Relaxed structures from a DFT study of these cases:
- N on Si's site with added H near the interface of HfO2 on Si(001)
- N on Si's site near the interface of HfO2 on Si(001)

They can include metastable forms and reference structures, such as a clean host or a free molecule. Learned potentials proposed many of the starting structures, and made any amorphous part.

A periodic cell (H5Hf39NO90Si103, charge +2), relaxed in r2SCAN:
238
Lattice="10.8885 0 0 0 10.8885 0 -0.3885 -0.5417 31.6355" pbc="T T T"
O 6.603 9.666 0.117
O 1.443 9.416 0.172
O 1.201 4.154 0.35
Si 7.715 8.444 0.413
Si 0.228 10.494 0.401
Si 2.432 3.093 0.57
Si 5.524 10.843 0.556
Si 5.918 4.991 0.739
Si -0.006 5.215 0.666
Si 2.504 8.293 0.71
Si 7.545 3.213 0.801
Si 1.273 1.337 1.711
Si 9.415 9.5 1.731
Si 4.042 4.13 1.924
Si 1.212 6.791 1.935
Si 6.806 6.818 1.922
Si 4.02 9.598 1.919
Si 6.663 1.415 1.989
Si 9.347 4.078 2.025
Si 8.126 0.008 3.17
Si 2.623 0.09 3.229
Si 10.776 2.623 3.187
Si 5.387 8.18 3.211
Si 10.704 8.155 3.212
Si 5.271 2.728 3.34
Si 2.634 5.47 3.251
Si 8.103 5.51 3.417
Si 1.263 4.031 4.538
Si 1.169 9.581 4.521
Si 9.418 1.332 4.605
Si 4.018 6.822 4.561
Si 6.752 9.548 4.553
Si 3.936 1.413 4.708
Si 6.617 4.112 4.686
Si 9.5 6.847 4.744
Si 2.798 8.402 5.725
Si 5.381 0.023 5.922
Si 8.03 2.71 5.939
Si 10.743 -0.02 5.98
Si 2.547 2.782 6.049
Si -0.033 5.349 6.001
Si 8.047 8.189 5.98
Si 5.224 5.483 6.072
H 2.252 7.299 6.882
Si 1.205 1.348 7.316
Si 6.665 1.387 7.326
Si 9.392 4.053 7.299
Si 6.681 6.823 7.314
Si 9.43 9.475 7.347
Si 4.014 9.59 7.303
Si 3.751 4.236 7.523
Si 1.277 6.366 7.727
Si 2.581 -0.006 8.639
Si 8.038 5.435 8.634
Si 5.213 8.072 8.633
Si 8.02 -0.032 8.693
Si -0.101 2.751 8.653
Si 5.244 2.755 8.703
N 2.54 5.366 8.749
Si -0.105 8.066 8.751
Si 1.359 4.177 9.922
Si 3.762 6.595 9.879
Si 3.917 1.323 10.03
Si 9.407 1.376 10.03
Si 6.687 4.085 9.992
Si 1.25 9.508 10.008
Si 6.58 9.462 10.031
Si 9.351 6.752 10.068
Si -0.12 -0.009 11.338
Si 5.247 5.369 11.313
Si 2.555 8.075 11.314
Si 5.245 -0.045 11.389
Si 2.585 2.72 11.362
Si 8.036 2.742 11.35
Si -0.094 5.424 11.364
Si 7.933 8.091 11.375
Si 6.596 1.421 12.629
Si 9.354 9.498 12.583
Si 3.952 4.028 12.74
Si 1.245 6.77 12.743
Si 3.901 9.433 12.743
Si 1.195 1.35 12.756
Si 9.413 4.044 12.754
Si 6.576 6.727 12.763
Si 7.992 0.04 13.813
Si 10.679 8.149 13.952
Si 2.547 -0.048 14.129
Si 5.284 2.681 14.132
Si 2.65 5.408 14.097
Si 7.993 5.359 14.14
Si 5.214 8.07 14.141
Si -0.121 2.717 14.164
Si 6.677 9.585 15.141
Si 9.239 1.318 15.299
Si 9.444 6.759 15.38
Si 1.116 9.425 15.402
Si 3.956 1.279 15.529
Si 1.309 4.083 15.504
Si 6.608 4.021 15.583
Si 3.915 6.719 15.639
Si 8.095 8.327 16.426
Si 10.318 10.59 16.546
Si 1.966 7.619 16.638
Si 5.537 -0.028 16.735
Si 0.317 5.858 16.692
Si 7.676 2.287 16.783
Si 2.9 2.936 16.867
Si 5.138 5.191 17.086
O 9.176 9.464 17.17
O 6.62 1.103 17.293
O 6.953 7.635 17.306
O 4.031 3.992 17.506
O 4.977 9.881 17.935
O 10.571 0.414 18.001
H 8.369 2.826 17.977
H 2.14 8.053 18.041
O -0.042 5.405 18.194
O 2.334 2.292 18.252
O 5.714 5.737 18.513
Hf 5.949 7.983 19.03
Hf 9.211 10.213 19.29
O 7.696 8.968 19.382
Hf 0.978 1.382 19.45
O 3.877 7.862 19.549
O 1.641 10.27 19.516
Hf 3.643 9.976 19.688
O 10.555 2.822 19.759
O 8.552 6.135 19.823
O 8.062 0.877 19.853
O 4.311 1.033 19.917
Hf 10.087 4.841 19.945
O 5.955 2.996 19.999
Hf 3.931 3.142 20.212
O 10.091 8.721 20.279
Hf 6.805 4.933 20.43
O 2.456 4.527 20.465
O 8.483 3.76 20.636
O 5.46 9.687 20.592
O 6.493 7.111 20.733
O 10.463 0.359 20.764
Hf 6.228 0.851 20.754
O 4.789 5.034 21.038
O 2.07 1.947 21.053
Hf 3.301 6.585 21.113
Hf 8.365 7.829 21.153
Hf 9.18 1.991 21.359
O 0.316 5.259 21.519
Hf 0.828 9.553 21.456
O 1.489 7.622 21.562
O 2.918 10.052 21.616
O 7.581 9.891 21.87
O 7.278 1.923 22.15
O 4.045 2.843 22.235
Hf 1.624 3.787 22.264
O 4.383 7.643 22.301
O 9.103 6.329 22.397
O -0.255 2.802 22.539
O 6.874 4.932 22.475
O 5.222 0.433 22.624
Hf 3.18 0.848 22.726
Hf 5.664 9.078 22.729
O 10.14 8.715 22.822
O 3.007 5.402 22.914
Hf 0.124 6.742 22.981
Hf 4.999 4.502 23.213
O 7.387 7.954 23.236
O 1.031 -0.291 23.26
O 9.183 0.756 23.379
O 2.005 2.232 23.658
Hf 8.587 9.739 23.698
O 0.824 5.016 24.035
Hf 7.795 5.999 24.001
Hf 0.176 1.455 24.071
Hf 6.766 1.483 24.064
O 1.602 7.693 24.329
O 6.021 3.255 24.391
O 6.631 10.348 24.445
O 3.271 -0.275 24.47
O 5.681 5.981 24.495
O 4.938 8.56 24.727
O 9.893 6.641 24.821
Hf 2.586 5.949 24.922
O 3.637 4.195 25.072
O 8.509 4.408 25.183
Hf 1.617 9.556 25.211
O 5.088 1.345 25.548
O 0.206 2.834 25.525
O 7.974 1.506 25.741
Hf 10.467 4.774 25.742
O 8.835 9.596 25.686
O 0.7 0.379 25.783
Hf 4.796 10.267 25.832
O 7.602 7.009 25.852
Hf 5.622 7.232 26.09
Hf 4.326 2.966 26.417
O 1.367 5.586 26.514
O 3.611 6.776 26.489
Hf 9.371 7.749 26.55
O 0.318 8.688 26.717
O 3.053 9.413 26.715
Hf 7.734 3.295 26.807
O 5.869 4.196 26.888
O 6.192 9.187 27.031
Hf 7.982 -0.116 27.268
Hf 0.434 1.808 27.343
O 2.452 2.677 27.344
O 9.717 3.358 27.339
O 9.867 5.969 27.497
O 4.44 0.333 27.908
O 9.792 0.464 27.861
O 7.069 1.721 27.983
Hf 2.222 6.591 28.077
O 6.018 6.753 28.139
O 8.861 8.868 28.206
O 1.4 0.183 28.53
Hf 3.062 9.87 28.65
O 7.774 4.345 28.718
O 3.601 5.286 28.729
Hf -0.117 9.689 28.67
O 4.68 2.958 28.769
Hf 5.792 4.889 28.871
Hf 10.006 4.588 29.007
O 1.625 8.398 28.957
O 6.946 -0.419 29.14
O 0.465 2.938 29.094
Hf 6.401 8.511 29.15
Hf 5.598 1.16 29.242
Hf 2.441 3.593 29.16
O 1.121 5.321 29.186
O 4.462 8.678 29.417
O 7.513 7.433 30.52
O 10.227 10.206 30.533
O 2.74 2.426 30.755
O 5.42 4.876 30.826
O 4.694 0.246 30.864
O 9.741 5.061 30.938
H 7.434 2.294 30.994
H 2.8 7.075 31.211

A periodic cell (H5Hf39NO90Si103, charge +2), relaxed in r2SCAN:
238
Lattice="10.8885 0 0 0 10.8885 0 -0.3885 -0.5417 31.6355" pbc="T T T"
O 6.598 9.666 0.117
O 1.43 9.403 0.17
O 1.213 4.14 0.345
Si 7.707 8.442 0.419
Si 0.222 10.489 0.406
Si 2.435 3.067 0.571
Si 5.524 10.848 0.553
Si 5.913 4.991 0.739
Si 0.017 5.213 0.657
Si 2.504 8.296 0.716
Si 7.543 3.217 0.799
Si 1.272 1.315 1.737
Si 9.415 9.492 1.738
Si 4.042 4.118 1.916
Si 1.222 6.786 1.943
Si 6.775 6.828 1.922
Si 4.009 9.625 1.919
Si 6.669 1.412 1.984
Si 9.364 4.077 1.998
Si 8.126 0.008 3.17
Si 10.775 2.624 3.186
Si 5.362 8.206 3.209
Si 10.72 8.16 3.223
Si 2.598 0.053 3.28
Si 5.257 2.705 3.328
Si 2.65 5.457 3.253
Si 8.132 5.533 3.367
Si 1.239 4.056 4.539
Si 9.434 1.318 4.604
Si 6.702 4.051 4.602
Si 3.958 6.887 4.559
Si 1.221 9.484 4.607
Si 6.737 9.563 4.553
Si 3.928 1.406 4.724
Si 9.5 6.851 4.732
Si 5.528 5.682 5.774
Si 5.334 -0.015 5.943
Si 10.765 -0.039 5.965
Si 8.052 2.685 5.954
Si 2.501 2.776 6.04
Si -0.032 5.388 6.011
Si 2.597 8.097 6.028
Si 8.082 8.238 5.962
H 4.409 5.136 6.896
Si 1.192 1.334 7.331
Si 6.628 1.38 7.314
Si 9.404 4.062 7.287
Si 6.748 6.885 7.332
Si 3.953 9.522 7.289
Si 9.435 9.516 7.359
Si 1.388 6.596 7.505
Si 3.528 4.118 7.738
Si 2.585 -0.02 8.643
Si 8.053 5.432 8.631
Si 5.206 8.077 8.635
Si 8.001 -0.013 8.694
Si 5.238 2.743 8.744
Si 10.78 2.758 8.654
Si -0.092 8.077 8.707
N 2.524 5.383 8.751
Si 1.331 4.208 9.92
Si 3.762 6.593 9.88
Si 9.398 1.385 10.031
Si 6.682 4.105 9.997
Si 9.37 6.768 10.045
Si 1.231 9.514 10.004
Si 6.584 9.458 10.032
Si 3.902 1.306 10.052
Si -0.127 -0.001 11.339
Si 5.241 5.378 11.324
Si 2.546 8.081 11.304
Si 5.244 -0.056 11.397
Si 2.573 2.736 11.355
Si 8.028 2.75 11.351
Si -0.107 5.438 11.371
Si 7.946 8.092 11.366
Si 6.591 1.424 12.629
Si 9.352 9.505 12.584
Si 3.946 4.029 12.742
Si 1.244 6.777 12.742
Si 3.891 9.431 12.745
Si 1.187 1.362 12.753
Si 9.403 4.053 12.757
Si 6.58 6.737 12.762
Si 7.988 0.045 13.813
Si 10.678 8.155 13.951
Si 2.541 -0.04 14.125
Si 5.278 2.683 14.133
Si 2.647 5.413 14.097
Si 7.988 5.367 14.144
Si 5.211 8.074 14.14
Si -0.128 2.726 14.164
Si 6.673 9.591 15.14
Si 9.235 1.324 15.299
Si 9.443 6.765 15.38
Si 1.114 9.432 15.402
Si 3.951 1.281 15.529
Si 1.305 4.089 15.504
Si 6.604 4.024 15.583
Si 3.914 6.723 15.639
Si 8.092 8.333 16.424
Si 10.316 10.595 16.545
Si 1.966 7.626 16.637
Si 5.533 -0.025 16.736
Si 0.316 5.865 16.694
Si 7.671 2.292 16.784
Si 2.897 2.939 16.867
Si 5.135 5.194 17.086
O 9.172 9.47 17.169
O 6.614 1.108 17.293
O 6.95 7.639 17.304
O 4.027 3.995 17.506
O 4.974 9.883 17.935
O 10.57 0.416 18.001
H 8.364 2.831 17.977
H 2.141 8.06 18.04
O -0.041 5.411 18.195
O 2.332 2.293 18.251
O 5.714 5.739 18.512
Hf 5.949 7.985 19.03
Hf 9.211 10.214 19.29
O 7.696 8.969 19.381
Hf 0.978 1.383 19.451
O 3.877 7.863 19.549
O 1.641 10.272 19.516
Hf 3.643 9.977 19.687
O 10.555 2.824 19.758
O 8.552 6.136 19.822
O 8.062 0.878 19.852
O 4.311 1.034 19.917
Hf 10.087 4.843 19.945
O 5.955 2.998 19.997
Hf 3.931 3.143 20.213
O 10.092 8.721 20.279
Hf 6.805 4.934 20.429
O 2.457 4.528 20.465
O 8.483 3.761 20.635
O 5.461 9.688 20.59
O 6.493 7.113 20.733
O 10.463 0.361 20.764
Hf 6.228 0.852 20.753
O 4.79 5.034 21.038
O 2.07 1.948 21.053
Hf 3.302 6.585 21.113
Hf 8.365 7.83 21.153
Hf 9.18 1.993 21.358
O 0.317 5.26 21.519
Hf 0.828 9.553 21.456
O 1.49 7.623 21.562
O 2.918 10.053 21.615
O 7.582 9.891 21.87
O 7.278 1.924 22.148
O 4.047 2.843 22.235
Hf 1.624 3.788 22.264
O 4.384 7.643 22.301
O 9.104 6.33 22.397
O -0.255 2.803 22.538
O 6.875 4.933 22.474
O 5.223 0.433 22.623
Hf 3.181 0.849 22.726
Hf 5.665 9.078 22.728
O 10.141 8.716 22.823
O 3.008 5.402 22.915
Hf 0.125 6.743 22.981
Hf 5.001 4.502 23.213
O 7.388 7.954 23.236
O 1.032 -0.29 23.259
O 9.183 0.756 23.379
O 2.006 2.232 23.657
Hf 8.588 9.739 23.697
O 0.825 5.016 24.034
Hf 7.797 5.999 24.001
Hf 0.177 1.455 24.07
Hf 6.767 1.483 24.062
O 1.603 7.693 24.33
O 6.027 3.256 24.389
O 6.631 10.348 24.445
O 3.272 -0.274 24.47
O 5.682 5.981 24.495
O 4.939 8.559 24.726
O 9.895 6.641 24.821
Hf 2.588 5.949 24.922
O 3.639 4.193 25.073
O 8.511 4.408 25.182
Hf 1.618 9.555 25.211
O 5.088 1.347 25.546
O 0.209 2.834 25.525
O 7.975 1.505 25.74
Hf 10.469 4.773 25.741
O 8.835 9.594 25.686
O 0.7 0.379 25.782
Hf 4.798 10.268 25.83
O 7.604 7.008 25.853
Hf 5.624 7.233 26.09
Hf 4.324 2.965 26.42
O 1.369 5.585 26.513
O 3.614 6.774 26.49
Hf 9.373 7.748 26.55
O 0.318 8.69 26.716
O 3.055 9.411 26.712
Hf 7.734 3.294 26.805
O 5.87 4.193 26.888
O 6.193 9.186 27.03
Hf 7.983 -0.118 27.268
Hf 0.433 1.806 27.343
O 2.452 2.676 27.347
O 9.717 3.356 27.337
O 9.87 5.968 27.497
O 4.44 0.331 27.904
O 9.793 0.461 27.862
O 7.072 1.72 27.983
Hf 2.225 6.586 28.079
O 6.019 6.751 28.14
O 8.862 8.866 28.208
O 1.401 0.18 28.528
Hf 3.062 9.868 28.647
O 7.777 4.344 28.718
O 3.602 5.28 28.729
Hf -0.117 9.688 28.675
O 4.681 2.955 28.769
Hf 5.793 4.887 28.87
Hf 10.007 4.587 29.004
O 1.627 8.394 28.956
O 6.948 -0.421 29.139
O 0.464 2.934 29.094
Hf 5.599 1.158 29.238
Hf 2.441 3.586 29.165
O 1.125 5.316 29.186
Hf 6.402 8.509 29.151
O 4.463 8.679 29.417
O 7.509 7.431 30.526
O 10.228 10.211 30.537
O 2.737 2.402 30.752
O 5.417 4.871 30.824
O 4.697 0.249 30.86
O 9.758 5.067 30.935
H 7.42 2.296 30.989
H 2.81 7.083 31.22

A periodic cell (H5Hf39NO90Si103), relaxed in r2SCAN:
238
Lattice="10.8885 0 0 0 10.8885 0 -0.3885 -0.5417 31.6355" pbc="T T T"
O 1.276 9.269 0.156
O 1.086 4.032 0.321
Si 7.596 8.339 0.396
Si 0.129 10.421 0.403
Si 5.318 10.676 0.431
Si 2.35 3.012 0.559
Si 7.379 3.14 0.738
Si 5.772 4.94 0.72
Si 10.803 5.125 0.672
Si 2.351 8.156 0.69
Si 1.196 1.227 1.706
Si 9.289 9.432 1.701
Si 6.484 1.3 1.855
Si 3.918 4.066 1.926
Si 6.644 6.75 1.908
Si 3.882 9.452 1.879
Si 9.214 3.981 1.955
Si 1.096 6.683 1.968
Si 10.654 2.53 3.125
Si 7.965 10.821 3.11
Si 5.239 8.087 3.236
Si 10.581 8.084 3.203
Si 2.496 10.801 3.223
Si 5.148 2.614 3.288
Si 2.534 5.388 3.283
Si 7.946 5.412 3.348
Si 9.298 1.244 4.549
Si 1.116 3.938 4.494
Si 6.627 9.478 4.543
Si 3.826 1.255 4.631
Si 6.49 4.019 4.649
Si 3.87 6.762 4.623
Si 1.118 9.382 4.589
Si 9.322 6.756 4.656
Si 5.24 -0.087 5.934
Si 2.44 2.624 5.922
Si 7.92 2.633 5.9
Si 10.684 5.312 5.892
Si 10.648 10.765 5.915
Si 2.485 7.993 6.034
Si 7.943 8.118 5.959
Si 5.099 5.383 6.062
Si 9.292 3.993 7.239
Si 1.106 1.255 7.263
Si 6.545 1.339 7.306
Si 6.574 6.762 7.308
Si 3.875 9.441 7.293
Si 9.363 9.408 7.33
Si 3.506 4.121 7.394
Si 1.262 6.369 7.389
N 2.085 4.946 8.197
Si 2.535 -0.043 8.612
Si 10.676 2.666 8.591
Si 7.994 5.412 8.603
Si 8.001 -0.018 8.662
Si 5.133 2.778 8.655
Si -0.085 7.987 8.658
Si 5.302 8.184 8.674
H 3.21 6.06 9.483
Si 1.28 4.144 9.644
Si 3.881 1.314 9.998
Si 9.366 1.355 10.005
Si 6.625 4.097 9.968
Si 9.345 6.75 10.011
Si 1.227 9.47 9.983
Si 6.643 9.534 10.03
Si 4.106 6.949 10.237
Si 2.566 2.808 11.238
Si -0.037 5.433 11.244
Si -0.106 0.007 11.31
Si 8.029 2.775 11.316
Si 5.256 0.003 11.38
Si 7.982 8.118 11.358
Si 2.61 8.25 11.443
Si 5.404 5.446 11.454
Si 6.611 1.464 12.623
Si 9.389 9.524 12.58
Si 1.229 1.421 12.697
Si 3.957 4.072 12.691
Si 9.459 4.096 12.694
Si 1.278 6.79 12.69
Si 3.929 9.568 12.835
Si 6.71 6.776 12.85
Si 8.017 0.074 13.799
Si -0.167 8.164 13.935
Si 5.287 2.732 14.113
Si -0.092 2.766 14.128
Si 2.675 5.443 14.079
Si 2.568 0.074 14.164
Si 8.101 5.398 14.177
Si 5.263 8.124 14.151
Si 6.72 9.632 15.157
Si 9.277 1.357 15.279
Si 9.523 6.798 15.419
Si 1.152 9.47 15.381
Si 1.342 4.128 15.507
Si 3.991 1.352 15.568
Si 6.642 4.061 15.563
Si 3.96 6.758 15.623
Si 8.148 8.369 16.427
Si 10.359 -0.255 16.539
Si 2.031 7.68 16.631
Si 5.582 0.019 16.747
Si 0.393 5.913 16.723
Si 7.711 2.328 16.762
Si 2.945 3.003 16.892
Si 5.189 5.24 17.085
O 9.216 9.515 17.188
O 6.665 1.148 17.314
O 7.012 7.679 17.323
O 4.073 4.059 17.549
O 10.624 0.453 18.004
H 8.407 2.881 17.951
H 2.223 8.139 18.025
O 5.033 9.923 17.96
O 0.041 5.462 18.235
O 2.393 2.37 18.3
O 5.776 5.781 18.519
Hf 6.002 8.02 19.03
Hf 9.258 10.251 19.294
O 7.744 9.004 19.403
Hf 1.022 1.42 19.453
O 1.694 10.315 19.535
O 3.932 7.9 19.572
Hf 3.697 10.011 19.698
O 10.598 2.86 19.772
O 8.606 6.17 19.842
O 8.104 0.91 19.87
O 4.348 1.074 19.931
O 5.992 3.029 20.026
Hf 10.143 4.88 19.961
Hf 3.958 3.183 20.201
O 10.137 8.764 20.299
Hf 6.85 4.973 20.436
O 2.496 4.571 20.485
O 8.527 3.795 20.644
O 5.509 9.738 20.617
O 6.542 7.145 20.739
O 10.507 0.399 20.771
Hf 6.267 0.906 20.766
O 4.832 5.075 21.042
O 2.102 1.981 21.069
Hf 3.354 6.629 21.133
Hf 8.407 7.87 21.17
Hf 9.228 2.028 21.369
O 0.362 5.292 21.546
Hf 0.877 9.595 21.472
O 1.537 7.661 21.579
O 2.971 10.082 21.629
O 7.638 9.913 21.89
O 7.331 1.952 22.173
O 4.062 2.894 22.236
Hf 1.68 3.822 22.285
O 4.44 7.678 22.324
O 9.155 6.367 22.417
O 6.918 4.964 22.485
O 5.263 0.486 22.641
O -0.208 2.836 22.555
Hf 3.216 0.881 22.742
O 10.198 8.752 22.85
Hf 5.715 9.125 22.752
O 3.053 5.446 22.935
Hf 0.177 6.779 23.003
Hf 5.039 4.538 23.218
O 7.431 7.977 23.247
O 1.089 -0.232 23.255
O 9.233 0.783 23.406
O 2.055 2.271 23.683
Hf 8.635 9.768 23.722
Hf 7.851 6.022 24.017
Hf 0.224 1.49 24.086
Hf 6.803 1.499 24.085
O 0.876 5.049 24.063
O 1.652 7.734 24.35
O 6.026 3.262 24.383
O 6.68 10.365 24.436
O 3.315 -0.243 24.489
O 5.74 6 24.514
O 9.946 6.662 24.841
O 4.978 8.597 24.753
Hf 2.63 5.991 24.955
O 3.681 4.239 25.096
O 8.553 4.428 25.219
Hf 1.671 9.583 25.267
O 0.26 2.866 25.545
O 5.132 1.355 25.586
O 8.868 9.619 25.712
O 0.733 0.405 25.793
O 7.998 1.512 25.772
Hf 10.523 4.807 25.772
O 7.661 7.051 25.844
Hf 4.799 10.286 25.889
Hf 5.682 7.263 26.098
Hf 4.369 2.989 26.426
O 3.669 6.835 26.495
O 1.421 5.658 26.555
Hf 9.42 7.773 26.576
O 0.357 8.715 26.732
Hf 7.797 3.285 26.845
O 3.066 9.495 26.781
O 5.933 4.171 26.909
O 6.236 9.199 27.055
Hf 8.015 -0.142 27.32
Hf 0.478 1.823 27.364
O 2.506 2.688 27.357
O 9.775 3.379 27.36
O 9.902 5.991 27.517
O 4.506 0.324 27.939
O 9.826 0.491 27.872
O 7.102 1.692 28.029
Hf 2.344 6.661 28.127
O 6.123 6.723 28.112
O 8.906 8.893 28.222
O 1.44 0.217 28.555
O 7.826 4.318 28.745
O 3.678 5.273 28.674
Hf -0.062 9.716 28.697
O 4.73 2.938 28.793
Hf 3.13 9.93 28.804
Hf 5.859 4.881 28.89
Hf 10.089 4.617 29.026
O 1.649 8.46 29.002
O 0.528 2.972 29.097
O 6.939 -0.46 29.205
Hf 2.504 3.611 29.173
O 1.205 5.361 29.2
O 4.375 8.426 29.235
Hf 6.357 8.465 29.183
Hf 5.646 1.155 29.289
O 7.455 7.324 30.503
O 10.202 10.219 30.523
O 4.409 -0.057 30.645
O 2.728 2.411 30.761
O 5.33 4.853 30.804
H 7.219 2.259 30.894
O 9.74 5.066 30.926
H 2.624 6.94 31.173
O 6.054 8.987 31.595

A periodic cell (H5Hf39NO90Si103, charge +2), relaxed in r2SCAN:
238
Lattice="10.8885 0 0 0 10.8885 0 -0.3885 -0.5417 31.6355" pbc="T T T"
O 1.387 9.303 0.178
O 1.258 4.098 0.299
Si 7.694 8.343 0.385
Si 0.215 10.429 0.412
Si 5.418 10.678 0.433
Si 2.472 3.02 0.541
Si 7.524 3.137 0.733
Si 5.908 4.933 0.736
Si 0.042 5.136 0.656
Si 2.441 8.152 0.669
Si 1.307 1.249 1.7
Si 9.389 9.42 1.712
Si 6.609 1.292 1.833
Si 9.381 3.97 1.931
Si 4.043 4.064 1.923
Si 6.789 6.742 1.928
Si 3.992 9.418 1.856
Si 1.192 6.699 1.983
Si 8.073 10.821 3.108
Si 10.806 2.561 3.16
Si 5.333 8.059 3.236
Si 10.685 8.099 3.233
Si 2.606 10.775 3.18
Si 5.288 2.604 3.261
Si 2.648 5.394 3.274
Si 8.184 5.428 3.318
Si 9.42 1.257 4.526
Si 6.723 4.013 4.517
Si 6.718 9.461 4.511
Si 3.937 1.223 4.56
Si 1.256 3.986 4.55
Si 3.951 6.753 4.644
Si 1.214 9.42 4.598
Si 9.495 6.757 4.738
Si 5.344 -0.1 5.899
Si 10.75 -0.066 5.943
Si 2.598 2.586 5.874
Si 8.069 2.64 5.888
Si 5.378 5.354 5.877
Si 8.021 8.125 5.96
Si 0.016 5.365 6.064
Si 2.556 8.027 6.059
Si 4.097 3.86 7.12
Si 6.71 1.264 7.244
Si 9.369 4.053 7.248
Si 1.187 1.364 7.275
Si 6.607 6.778 7.276
Si 3.914 9.508 7.256
Si 9.369 9.491 7.303
Si 1.304 6.662 7.658
H 3.27 4.681 8.017
Si 2.549 -0.012 8.619
Si 5.365 2.602 8.606
Si -0.07 2.845 8.642
Si 8.004 5.431 8.612
Si 5.117 8.036 8.635
Si 8.019 -0.051 8.675
Si 10.691 8.149 8.703
N 2.093 5.878 9.126
Si 6.596 4.11 9.93
Si 1.256 4.449 9.918
Si 3.529 6.705 9.912
Si 3.862 1.388 9.96
Si 9.378 1.455 9.97
Si 9.283 6.812 10.024
Si 6.502 9.48 9.979
Si 1.157 9.574 9.989
Si 5.123 5.428 11.248
Si 10.707 0.074 11.335
Si 7.976 2.802 11.326
Si 2.521 2.854 11.276
Si 5.177 0.006 11.361
Si 10.659 5.495 11.428
Si 7.865 8.141 11.361
Si 2.48 8.216 11.383
Si 6.54 1.47 12.588
Si 9.296 9.554 12.556
Si 1.15 1.463 12.7
Si 3.892 4.086 12.71
Si 1.169 6.845 12.741
Si 6.481 6.773 12.708
Si 9.304 4.115 12.769
Si 3.826 9.55 12.762
Si 7.939 0.096 13.825
Si 10.614 8.225 13.976
Si 2.478 0.068 14.137
Si 5.239 2.742 14.118
Si 2.594 5.469 14.099
Si 5.143 8.131 14.13
Si 10.706 2.792 14.153
Si 7.889 5.432 14.153
Si 6.605 9.642 15.12
Si 9.194 1.387 15.297
Si 9.373 6.819 15.371
Si 1.064 9.51 15.402
Si 3.91 1.361 15.511
Si 1.244 4.15 15.491
Si 6.54 4.081 15.586
Si 3.86 6.784 15.636
Si 8.035 8.402 16.453
Si 10.268 -0.229 16.569
Si 1.92 7.702 16.645
Si 0.263 5.93 16.716
Si 5.49 0.033 16.75
Si 7.631 2.356 16.792
Si 2.85 3.005 16.881
Si 5.088 5.254 17.112
O 9.117 9.533 17.171
O 6.58 1.161 17.281
O 6.888 7.701 17.307
O 3.968 4.066 17.512
O 4.935 9.941 17.933
O 10.541 0.45 18.03
H 8.313 2.89 17.993
H 2.114 8.127 18.049
O 2.287 2.316 18.232
O -0.062 5.454 18.212
O 5.685 5.783 18.53
Hf 5.942 8.013 19.085
Hf 9.204 10.246 19.333
O 7.71 8.974 19.391
Hf 0.977 1.416 19.483
O 1.641 10.309 19.534
O 3.876 7.904 19.573
Hf 3.643 10.019 19.713
O 10.553 2.856 19.778
O 8.549 6.15 19.84
O 8.057 0.913 19.877
O 4.318 1.074 19.93
O 5.97 3.027 20.027
Hf 10.092 4.869 19.984
Hf 3.945 3.178 20.273
O 10.102 8.75 20.305
O 2.475 4.564 20.494
Hf 6.822 4.955 20.478
O 5.481 9.721 20.591
O 8.498 3.787 20.688
O 10.464 0.39 20.79
Hf 6.228 0.891 20.786
O 6.503 7.131 20.766
O 2.081 1.987 21.07
O 4.808 5.062 21.078
Hf 3.316 6.621 21.152
Hf 8.379 7.859 21.186
Hf 9.189 2.014 21.406
O 0.336 5.288 21.546
Hf 0.839 9.583 21.487
O 1.509 7.653 21.585
O 2.931 10.078 21.631
O 7.624 9.894 21.873
O 7.286 1.94 22.194
O 4.06 2.867 22.272
Hf 1.64 3.821 22.303
O 4.402 7.684 22.33
O 9.13 6.354 22.414
O 6.898 4.937 22.515
O 5.228 0.443 22.643
O -0.239 2.833 22.567
Hf 3.182 0.856 22.773
Hf 5.695 9.11 22.767
O 3.027 5.442 22.942
O 10.176 8.743 22.85
Hf 0.152 6.774 23.012
O 1.071 -0.235 23.265
Hf 5.013 4.536 23.254
O 7.418 7.972 23.254
O 9.212 0.778 23.399
O 2.026 2.266 23.684
Hf 8.615 9.763 23.73
Hf 7.84 6.013 24.033
Hf 0.199 1.483 24.104
Hf 6.784 1.495 24.116
O 0.858 5.045 24.064
O 5.983 3.255 24.437
O 1.63 7.736 24.355
O 6.679 10.36 24.434
O 3.298 -0.254 24.509
O 5.731 6.004 24.523
O 9.931 6.66 24.845
O 4.974 8.593 24.76
Hf 2.615 6.001 24.962
O 3.666 4.249 25.096
O 8.55 4.421 25.223
Hf 1.658 9.576 25.288
O 5.131 1.333 25.598
O 0.26 2.862 25.555
O 8.877 9.618 25.713
O 0.723 0.398 25.804
O 8.006 1.518 25.772
Hf 10.518 4.801 25.778
O 7.654 7.045 25.855
Hf 4.793 10.273 25.908
Hf 5.679 7.259 26.115
Hf 4.399 3.003 26.409
O 3.665 6.826 26.504
O 1.412 5.657 26.555
Hf 9.412 7.768 26.586
O 0.356 8.704 26.756
O 3.067 9.477 26.798
Hf 7.807 3.292 26.862
O 5.95 4.198 26.911
O 6.241 9.201 27.057
Hf 8.025 -0.13 27.323
Hf 0.495 1.823 27.376
O 2.525 2.696 27.352
O 9.786 3.377 27.371
O 9.899 5.988 27.521
O 9.834 0.491 27.886
O 4.503 0.322 27.951
O 7.105 1.701 28.023
Hf 2.334 6.653 28.132
O 6.131 6.733 28.126
O 8.898 8.894 28.23
O 1.45 0.21 28.561
O 3.687 5.289 28.713
Hf -0.053 9.714 28.695
O 4.75 2.955 28.78
O 7.839 4.322 28.759
Hf 3.142 9.914 28.813
Hf 5.87 4.891 28.896
Hf 10.099 4.615 29.03
O 1.667 8.449 29.015
O 0.547 2.964 29.11
O 6.957 -0.44 29.201
Hf 2.525 3.608 29.167
O 1.207 5.354 29.194
Hf 6.413 8.476 29.186
Hf 5.644 1.162 29.282
O 4.432 8.468 29.283
O 7.537 7.327 30.496
O 10.245 10.199 30.544
O 4.48 -0.031 30.685
O 2.822 2.385 30.737
O 5.413 4.855 30.831
H 7.37 2.275 30.896
O 9.811 5.076 30.944
H 2.67 6.912 31.144
O 6.154 8.99 31.604
